Calculated properties

- Pb4CdS2Se3 (R-3m): AM05+U calculated direct band gap 0.381 eV